Computed values

Crystal; Theory; Remark; Electron barrier [eV]; Hole barrier [eV]
O-terminated diamond (110)/Pd3P interface; r2SCAN with HSE06 band edges; this method failed its lab check; 3.27; 2.03
AlN (10-10)/YIr interface; r2SCAN with HSE06 band edges; this method failed its lab check; 2.44; 3.17
P42/mnm RuO2(110) on I4/mmm Sr3Ti2O7(001); r2SCAN+rVV10 with HSE06 band edges; this method failed a lab check: a barrier's change between two metals on one substrate; 2.12; 1.33
CaMg2N2 (0001) contacted by hexagonal YSi2 (10-11); r2SCAN+rVV10 with HSE06 band edges; this method failed a lab check: a barrier's change between two metals on one substrate; 2.27; 1.03